Calculated properties

At the r²SCAN+rVV10 level, AuZnKTe$_{2}$ (space group Cmme, #67) shows a quadrupole coupling size (Zn) of 3.09 MHz, a highest NQR line (Zn) of 0.918 MHz, a field gradient Vzz (Te) of 17.4 ×10²¹ V/m² and a field gradient's asymmetry (Te) of 0.72.
According to r²SCAN, Ag$_{2}$LaO$_{4}$ (space group C2/c, #15) has a mean Bader charge (Ag) of 1.02 e, a mean Bader charge (La) of 2.21 e and a mean Bader charge (O) of -1.06 e.
According to r²SCAN, Ta$_{4}$Ba$_{5}$O$_{15}$ (space group P-3m1, #164) has an electron mass (in the ab plane) of 0.93 m_e and an electron mass (along c) of 25 m_e.
According to r²SCAN+rVV10 shifted to the HSE06 gap, TlNa$_{2}$SbBr$_{6}$ (space group R3, #146) has an onset of direct absorption at 1 per μm of 3.30 eV, a calculated onset above band gap of 0.07 eV, an onset of direct absorption at 10 per μm of 3.54 eV, a direct absorption at 589 nm of 0.00 per μm and an efficiency of an ideal solar cell 0.5 μm thick by direct absorption of 2.2 %.
According to r²SCAN, Zr$_{8}$C$_{3}$O$_{2}$ (space group C2/m, #12) has an interband ε2 (3 eV) of 11 and an interband ε2 (5 eV) of 8.7.
At the r²SCAN level, Ge$_{3}$O$_{4}$ (space group Pbam, #55) shows an electron density of states mass of 2.0 m_e, an effective density of conduction states at 300 K of 6.9e+19 per cm³, a distance to the next conduction band of 0.00 eV, a hole mass of 1.3 m_e, a hole density of states mass of 1.9 m_e and an effective density of valence states at 300 K of 6.5e+19 per cm³.
At the r²SCAN+rVV10 level, PtBa$_{8}$N$_{2}$ (space group C2/m, #12) shows a resistivity times mean free path along worst axis of 136 ×10⁻¹⁶ Ω m² and a spin polarisation of current of -5 %.
According to r²SCAN, Ir$_{3}$MnV$_{2}$ (space group Cmmm, #65) has a sizes of spin moments (with spin-orbit coupling, V) of 1.00 μB, a sizes of spin moments (with spin-orbit coupling, Mn) of 3.37 μB and a net spin moment (with spin-orbit coupling) of 1.33 μB per formula unit.
According to r²SCAN+U+rVV10, TlPuTiCl6 (space group C2/c) has an effective density of valence states at 300 K of 1e+21 per cm³, a distance to the next valence band of its spin of 0.00 eV and a distance to the valence top of the other spin of 2.08 eV.
At the r²SCAN level, Zr5MnRu4 (space group P4/mmm) shows an electrons per atom (filled shells, Zr 4d) of 3.0, a band centre from the Fermi level (filled shells, Zr 4d) of -2.64 eV, an electrons per atom (filled shells, Mn 3d) of 5.7, a band centre from the Fermi level (filled shells, Mn 3d) of -2.47 eV, an electrons per atom (filled shells, Ru 4d) of 7.4 and a band centre from the Fermi level (filled shells, Ru 4d) of -2.71 eV.
According to r²SCAN, RhRu$_{5}$Y$_{6}$ (space group Immm, #71) has a wavelength (dip in reflectance) of 420 nm and a reflectance (dip in reflectance) of 35 %.
At the r²SCAN+U level, Rb$_{3}$CeP$_{2}$O$_{8}$ (space group P-3m1, #164) shows an other spins edge below the valence band top of 2.33 eV and an other spins edge above the conduction band bottom of 0.80 eV.
At the r²SCAN+rVV10 level, Cd$_{2}$BaSbP (space group P3m1, #156) shows an interband ε2 (3 eV) of 14 and an interband ε2 (5 eV) of 11.
According to HSE, Fe$_{7}$H$_{4}$P$_{6}$O$_{24}$ (space group P-1, #2) has a calculated band gap of 3.60 eV.
At the r²SCAN+rVV10 level, the 121Sb Mössbauer spectrum of Rb2AcSbTe4 (space group P2/m) shows an isomer shift against InSb (Sb) of -7.24 mm/s, a quadrupole coupling (Sb) of 1.18 mm/s, a field gradient Vzz (Sb) of -2.70 ×10²¹ V/m² and a field gradient's asymmetry (Sb) of 0.69.
At the r²SCAN+rVV10 level, AgHgTeI (space group R3m) shows a states at Fermi level with spin-orbit coupling of 0.002 per eV per atom.
At the r²SCAN+rVV10 level, AuLa$_{3}$GeSe$_{7}$ (space group P6$_{3}$, #173) shows a quadrupole coupling size (Ge) of 8.75 MHz and a highest NQR line (Ge) of 1.46 MHz.
At the r²SCAN+U level, Pu$_{3}$Tl$_{2}$LiO$_{12}$ (space group C2/m, #12) shows a nearest neighbours (Pu–O) of 1.78 Å, a nearest neighbours (Li–O) of 2.05 Å and a nearest neighbours (Tl–O) of 2.85 Å.
At the r²SCAN+rVV10 level, Nb$_{3}$TaTe$_{8}$ (space group P-6m2, #187) shows a field gradient Vzz (Ta) of -20.1 ×10²¹ V/m², a field gradient's asymmetry (Ta) of 0.00, a quadrupole coupling size (Ta) of 1541 MHz and a highest NQR line (Ta) of 330 MHz.
According to r²SCAN, AgAsSeO6 (space group P312) has an electron density of states mass of 0.39 m_e, an effective density of conduction states at 300 K of 6.2e+18 per cm³, a distance to the next conduction band of 2.63 eV, a hole mass of 1.5 m_e, a hole density of states mass of 7.7 m_e and an effective density of valence states at 300 K of 5.4e+20 per cm³.
At the r²SCAN+rVV10 level, Au$_{2}$CaSiTe$_{4}$ (space group I222, #23) shows a field gradient Vzz (Ca) of -2.40 ×10²¹ V/m², a field gradient's asymmetry (Ca) of 0.31, a quadrupole coupling size (Ca) of 2.37 MHz, a highest NQR line (Ca) of 0.503 MHz, a field gradient Vzz (Si) of 0.52 ×10²¹ V/m² and a field gradient's asymmetry (Si) of 0.58.
According to r²SCAN+rVV10, InLaCa$_{2}$Te$_{4}$ (space group P2/m, #10) has an interband ε2 (3 eV) of 8.5 and an interband ε2 (5 eV) of 11.
According to r²SCAN+rVV10, C$_{4}$H$_{14}$N$_{12}$O$_{2}$ (space group P2$_{1}$/c, #14) has an electrons per atom (filled shells, C 2p) of 2.0, a band centre from the valence band top (filled shells, C 2p) of -6.42 eV, an electrons per atom (filled shells, H 1s) of 0.4, a band centre from the valence band top (filled shells, H 1s) of -7.66 eV, an electrons per atom (filled shells, O 2p) of 5.0 and a band centre from the valence band top (filled shells, O 2p) of -4.39 eV.
At the r²SCAN level, AuPtMg$_{4}$La$_{2}$ (space group Amm2, #38) shows a shear modulus of 28.1 GPa, a Young's modulus of 72.8 GPa, a Poisson ratio of 0.30, a density of 6.61 g/cm³, a hydrostatic bulk modulus of 59.1 GPa and a universal anisotropy index of 0.87.
According to r²SCAN+rVV10, BiAsS$_{3}$ (space group Pnma, #62) has an electron mass (along a) of 0.32 m_e, an electron mass (along b) of 0.37 m_e and an electron mass (along c) of 0.43 m_e.
According to r²SCAN, RhNa$_{6}$F$_{12}$ (space group P-1, #2) has a mean Bader basin volume (Na) of 8.5 Å³, a mean Bader basin volume (Rh) of 9.8 Å³ and a mean Bader basin volume (F) of 16.7 Å³.
According to r²SCAN+rVV10 shifted to the HSE06 gap, ThRb$_{2}$Cl$_{8}$ (space group C2/m, #12) has a refractive index at 589 nm (along b) of 1.62, a refractive index at 589 nm (at 15° from a) of 1.64 and a refractive index at 589 nm (at 38° from c) of 1.91.
According to r²SCAN, Zn$_{9}$Au$_{3}$Y (space group C2/m, #12) has an electrons per atom (filled shells, Y 4d) of 2.7, a band centre from the Fermi level (filled shells, Y 4d) of -2.13 eV, an electrons per atom (filled shells, Au 5d) of 9.7, a band centre from the Fermi level (filled shells, Au 5d) of -5.35 eV, an electrons per atom (filled shells, Zn 3d) of 10 and a band centre from the Fermi level (filled shells, Zn 3d) of -7.62 eV.
At the r²SCAN+U level, SrPuO2(SeO3)2 (space group P-1) shows an electrons per atom (filled shells, O 2p) of 4.7 and a band centre from the valence band top (filled shells, O 2p) of -2.53 eV.
At the r²SCAN level, IrV$_{8}$ (space group I4/mmm, #139) shows an energy of formation of -0.26 eV/atom.
At the r²SCAN level, AuPaP$_{2}$O$_{8}$ (space group C2/m, #12) shows a nearest neighbours (P–O) of 1.50 Å, a nearest neighbours (Au–O) of 2.01 Å and a nearest neighbours (Pa–O) of 2.16 Å.
According to r²SCAN, Mg2Hf3Ag2 (space group Cmmm) has an electrons per atom (filled shells, Hf 5d) of 3.1, a band centre from the Fermi level (filled shells, Hf 5d) of -1.60 eV, an electrons per atom (filled shells, Ag 4d) of 9.8 and a band centre from the Fermi level (filled shells, Ag 4d) of -5.56 eV.